Computed values

triclinic sodium chromium hafnium fluoride (NaCrHf2F11) in P-1, triclinic; r2SCAN+U; effective density of valence states at 300 K: 1.3e+21 per cm³; distance to the next valence band of its spin: 0.94 eV
orthorhombic gadolinium molybdenum oxide (Gd3MoO7) in Pnma, orthorhombic; r2SCAN+U; effective density of valence states at 300 K: 4.6e+20 per cm³; distance to the next valence band of its spin: 0.00 eV; distance to the valence top of the other spin: 1.20 eV
monoclinic lithium iron oxide (Li6Fe5O12) in C2, monoclinic; r2SCAN+U; effective density of valence states at 300 K: 2.7e+20 per cm³; distance to the next valence band of its spin: 0.10 eV; distance to the valence top of the other spin: 0.38 eV
trigonal silver nickel scandium fluoride (AgNiScF6) in P-31c, trigonal; r2SCAN+U; effective density of valence states at 300 K: 2.5e+21 per cm³; distance to the next valence band of its spin: 0.00 eV; distance to the valence top of the other spin: 0.02 eV